Q: What does r²SCAN give for the (10-1) surface plane of Ni4Pt7 [P-1, #2]?
A: The E_surf is 1.85 J/m^2.

Task: estimate the r2SCAN+U result for the (10-14) surface of LaCuO3 [R-3c].
Answer: E_surf 1.19 J/m^2

Task: estimate the r²SCAN result for the (001) surface plane of NbGa2Al [I-4m2, #119].
Answer: E_surf 1.76 J/m^2

Task: estimate the r2SCAN+rVV10 result for the (213) surface plane of Tl3ZnCl5 [I4/mcm, #140].
Answer: E_surf 0.30 J/m^2

Task: estimate the r²SCAN result for the (110) surface of PdCd [P4/mmm].
Answer: E_surf 1.17 J/m^2

Task: estimate the r²SCAN result for the (110) surface plane of Sr16Sn7WO32 [P2/m, #10].
Answer: E_surf 0.98 J/m^2

Q: What does r2SCAN+rVV10 give for the (111) surface plane of Pt9Si2As6 [Fm-3m, #225]?
A: The E_surf is 1.12 J/m^2.

Q: What does r²SCAN give for the (10-10) surface plane of ordered Ba1.5Sr1.5LuIrO6 [R32, #155]?
A: The E_surf is 1.30 J/m^2.

Task: estimate the r2SCAN+rVV10 result for the (110) surface of Na2Ba9Sn3O4 [Cmmm].
Answer: E_surf 0.66 J/m^2

Task: estimate the r²SCAN result for the (001) surface plane of Mg8Cd16Zn7PdO32 [C2/m, #12].
Answer: E_surf 0.68 J/m^2

Q: What does r²SCAN give for the (11-22) surface plane of Ti6ON [P-31c, #163]?
A: The E_surf is 2.01 J/m^2.

Q: What does r²SCAN give for the (100) surface of Ru2O5 [C2/c]?
A: The E_surf is 1.10 J/m^2.

Q: What does r²SCAN give for the (10-13) surface of Lu2CuGa3 [P3m1]?
A: The E_surf is 1.43 J/m^2.

Task: estimate the r²SCAN result for the (102) surface plane of ordered Ta0.5Nb0.5 [P4_2/mmc, #131].
Answer: E_surf 2.41 J/m^2

Task: estimate the r²SCAN result for the (110) surface plane of BaTm2O4 [Cmcm, #63].
Answer: E_surf 1.06 J/m^2

Q: What does r2SCAN+rVV10 give for the (011) surface of Tl2CuVSe4 [Fddd]?
A: The E_surf is 0.24 J/m^2.

Q: What does r2SCAN+rVV10 give for the (11-2) surface of Hg2ScIn3Sn2S12 [C2/m]?
A: The E_surf is 0.50 J/m^2.

Task: estimate the r²SCAN result for the (001) surface of Y2ThNi2 [C2/m] (no spin).
Answer: E_surf 0.89 J/m^2

Q: What does r2SCAN+U give for the (310) surface plane of columbite NiNb2O6?
A: The E_surf is 1.12 J/m^2.

Task: estimate the r²SCAN result for the (02-21) surface plane of Cs6Pt5 [R-3, #148].
Answer: E_surf 0.34 J/m^2

Q: What does r²SCAN give for the (001) surface plane of Th3Ni8Ge8 [I4/mmm, #139] (non-spin-polarized)?
A: The E_surf is 0.95 J/m^2.

Q: What does r²SCAN give for the (001) surface plane of HfMo7 [C2/m, #12]?
A: The E_surf is 2.99 J/m^2.

Q: What does r²SCAN give for the (21-3) surface plane of α-Bi2O3 [P2_1/c, #14]?
A: The E_surf is 0.42 J/m^2.

Q: What does r2SCAN+rVV10 give for the (0001) surface of CsAgPt3Se4 [P6/mmm] (remark: may be polar)?
A: The E_surf is 0.38 J/m^2.